First-principles data

According to DD-PBE0 on HSE06 geometries, the W–O complex (W_Hf–O_i) in monoclinic hafnium(IV) oxide in No. 14 (charge +1, spin 1/2, about C1 symmetry, nucleus: Hf with 8 O at 2.02 to 2.48 Å, 2.17 Å from the atom with the most spin) (remark: this charge is never the stable one) has a net spin on the atom (in its Voronoi cell) of -0.013 electrons.
According to r2SCAN on HSE06 geometries, a Pt-on-Si substitution (Pt_Si) in 4H-carborundum (4H polytype, charge 0, spin 1, on the hexagonal site of Si, about Cs symmetry, nucleus: C with 3 Si at 1.85 to 1.86 Å and 1 Pt at 2.06 Å, 2.06 Å from the atom with the most spin) (remark: the ground state is unsure) has a net spin on the atom (in its Voronoi cell) of 0.263 electrons.